Calculated properties

1. PtTh2N2 (space group No. 164): r2SCAN bulk elastic modulus 128 GPa
2. Hf3Ta3N8 (space group No. 174): r2SCAN bulk elastic modulus 208 GPa
3. CoTiSbO6 (space group No. 35): r2SCAN+U bulk elastic modulus 235 GPa
4. Hg3Zn5Sn8P16 (space group No. 5): r2SCAN+rVV10 bulk elastic modulus 73 GPa
5. ScCo2Si (space group No. 63): r2SCAN bulk elastic modulus 133 GPa
6. Sc3Hf11C13 (space group No. 166): PBEsol bulk elastic modulus 214 GPa
7. MgGeWN4 (space group No. 146): r2SCAN bulk elastic modulus 139 GPa
8. SrLa3Sb4 (space group Cmmm): r2SCAN+rVV10 bulk elastic modulus 50 GPa
9. CsK2TlNbO3F3 (space group I4mm): r2SCAN+rVV10 bulk elastic modulus 45 GPa
10. Sr4PdO5 (space group No. 87): r2SCAN+rVV10 bulk elastic modulus 106 GPa
11. skutterudite cobalt triarsenide: r2SCAN bulk elastic modulus 124 GPa; vs expt.: bulk modulus = 101 GPa (skutterudite)
12. SrCaZr10Bi2N5 (space group No. 44): r2SCAN bulk elastic modulus 99 GPa
13. Sn2W8Se13S16 (space group No. 2): r2SCAN+rVV10 bulk elastic modulus 38 GPa
14. Bi8Al2CrSi9O36 (space group No. 6): r2SCAN bulk elastic modulus 55 GPa
15. CsSc15In14Hf6Se42 (space group No. 148): r2SCAN+rVV10 bulk elastic modulus 23 GPa
16. SiTeS (space group No. 14): r2SCAN+rVV10 bulk elastic modulus 14 GPa